Computed values

crystal; symmetry; system; theory; remark; energy relative to the I-4m2 order [meV/atom]
ordered In0.2Ga0.4Al0.4P; Imm2; -; GFN1-xTB (tight binding); -; -24.60
SrFeRhAs2; F222; F222 ordered phase; vdW-DF-cx; doubtful: it includes the strain energy of another functional's geometry; -28.61
SrTiNiAs2; C2; -; BEEF-vdW; doubtful: it includes the strain energy of another functional's geometry; 91.92
CsRbAg2Br6; P4/mmm; P4/mmm order with 67% unlike pairs; optB88-vdW; doubtful: it includes the strain energy of another functional's geometry; -0.868
Sc4SiPS2; Fmmm; -; PET-OMat-S (machine-learned potential); -; 11.17
LaFeIrSi2; C2; -; optB88-vdW; doubtful: it includes the strain energy of another functional's geometry; -1.952
YMnFeSi2; F222; F222 ordered phase; r2SCAN meta-GGA; doubtful: it includes the strain energy of another functional's geometry; 25.25
LaPdPtGe2; C2; -; r2SCAN+SOC; doubtful: it includes the strain energy of another functional's geometry; -1.441
CaCoNiSi2; P42/mmc; -; HSE06 hybrid DFT; doubtful: it includes the strain energy of another functional's geometry; -1.250
NaRuFeP2; C2; -; LAK; doubtful: it includes the strain energy of another functional's geometry; -13.47
SrMgZnSi2; P42/mmc; -; SCAN+rVV10; doubtful: it includes the strain energy of another functional's geometry; 12.70
GeSc2S4; Cmme; -; r2SCAN meta-GGA; doubtful: the cell's symmetry or starting geometry may have kept it from a lower structure; 6.666
CsLiCdSe2; P2/c; -; r2SCAN meta-GGA; -; 10.59
In2Ga2BAs5; Imm2; Imm2 order with 20% unlike pairs; BEEF-vdW; doubtful: it includes the strain energy of another functional's geometry; -4.103
MgLaIrGe2; F222; F222 ordered phase; HSE06 hybrid DFT; doubtful: it includes the strain energy of another functional's geometry; 20.89
RbNaCdTe2; P2/c; -; BLYP; doubtful: it includes the strain energy of another functional's geometry; -2.216